Computed values

formula, case, theory, remark, result
cyclo-CH2CH2CH2CH2CH2CH2CH2CH2_ads at the Rh(111) surface, -, RPBE//rev-vdW-DF2, the same calculation in rev-vdW-DF2 missed its lab check, adsorbate binding energy (negative = attractive) 0.51 eV; formation energy referenced to gas-phase CH4 and H2 7.30 eV
Si2H6 over a complete fcc-hollow H adlayer on Ru(0001), associative (non-dissociative) adsorption at 0.99 nm⁻², vdW-DF2, not checked against measurements, "electronic adsorption energy ΔE_ads, exothermic negative -0.28 eV"
"hexafluoroacetylacetone (enol) adsorbed on Mo(110), with half a layer of O in threefold hollows (2×1)", associative (non-dissociative) adsorption at 0.89 nm⁻², vdW-DF2, "not checked against measurements; at best metastable, as a reacted form is lower in r2SCAN+rVV10", "electronic adsorption energy ΔE_ads, exothermic negative -0.64 eV"
"ZrCl4 adsorbed on amorphous Si2N2O with 1.7 NH2, 3.4 OH and 3.4 NH per nm²", "coverage 0.85 per nm², intact", r²SCAN+rVV10, "not checked against measurements; one small patch, and a learned potential made the glass; the surface is metastable, as it has a lower form", "electronic adsorption energy ΔE_ads, exothermic negative -1.76 eV"
RuF5 adsorbed on Ru/Si-terminated CsCl-type RuSi(110), -, r²SCAN+rVV10//rev-vdW-DF2, "the same calculation in rev-vdW-DF2 missed its lab check; some starts fell apart, so it may be short-lived", "adsorbate binding energy (negative = attractive) -4.54 eV; formation energy relative to Ru(s), HF(g) and H2(g) -0.49 eV"
N2 adsorbed on (100)-oriented CoSi with Co/Si termination after predeposition of 15.4 Si atoms/nm², simulation cell of 1.17 nm² in the surface plane, rev-vdW-DF2, this method missed its lab check on clean surfaces, adsorbate binding energy (negative = attractive) -0.13 eV
adsorbed CO2 on a bare β-Ga2O3 (010) surface, associative (non-dissociative) adsorption at 0.73 nm⁻², rev-vdW-DF2//r²SCAN+rVV10, "the surface is metastable, as it has a lower form", "electronic adsorption energy ΔE_ads, exothermic negative -1.26 eV"
BCl3 adsorbed on bare In0.5Ga0.5As(110), "coverage 0.69 per nm², intact", rev-vdW-DF2//r²SCAN+rVV10, the same calculation in r2SCAN+rVV10 missed its lab check; the alloy is an ordered stand-in, "electronic adsorption energy ΔE_ads, exothermic negative -1.07 eV"